LDA run on InGaN2 (P3m1) finished: lattice parameter a = 3.324 Å, c-axis length = 5.460 Å, calculated density = 6.755 g cm⁻³, ⟨dNN⟩ = 1.977 Å, shortest In nearest-neighbour distance = 2.086 Å, longest center-to-vertex distance in the In coordination polyhedron = 2.152 Å
PBEsol run on Mo3TiC4 (#12), -1% isotropic strain within the (001) plane finished: lattice parameter a = 10.08 Å, lattice constant b = 3.004 Å, c-axis length = 5.320 Å, calculated density = 8.051 g cm⁻³, ⟨dNN⟩ = 2.129 Å, shortest Mo nearest-neighbour distance = 2.127 Å